DFT results

| Formula | Case | Functional | Remark | Calculated band gap change of the undoped host at the same hole concentration in a jellium background [eV] | Optical mass of the pristine host at the same hole density with compensating jellium [m_e] | ħω_p (unscreened, undoped host with jellium background, equal hole density) [eV] |
|---|---|---|---|---|---|---|
| SiGe (F-43m) with Zn on 3.12% of the Ge sites (7.3×10²⁰ cm⁻³) | ordered alloy, periodic array of neutral dopants, at the undoped r2SCAN lattice, no spin-orbit coupling | r²SCAN | the same calculation in HSE06 missed its lab check | 0.032 | 0.349 | 2.41 |